According to transition-state theory on optB88-vdW//r2SCAN+rVV10 (no better than guessing on published processes), the initial uptake of bis(ethylcyclopentadienyl)ruthenium after the inhibitor 2,2,6,6-tetramethyl-3,5-heptanedione (enol) (100 Pa; a full layer wherever it stays) on bare Ru(0001) versus amorphous Si3N4 with 4.3 NH2 and 4.3 NH per nm² (precursor at 10 Pa) (remark: r2SCAN+rVV10 missed its lab check on sticking probabilities; first steps on ideal surfaces, not a film's selectivity; one patch of a glass that a learned potential made; the slab has a lower form; this approach missed its lab check on selectivity; uptake on Ru(0001) is rough; uptake on Si3N4 is rough) has a log10 of the uptake selectivity for Ru(0001) over Si3N4 (ratio of rates) at 150 °C of 76.6, a log10 of the uptake selectivity for Ru(0001) over Si3N4 (ratio of rates) at 250 °C of 61.8 and a log10 of the uptake selectivity for Ru(0001) over Si3N4 (ratio of rates) at 350 °C of 51.9.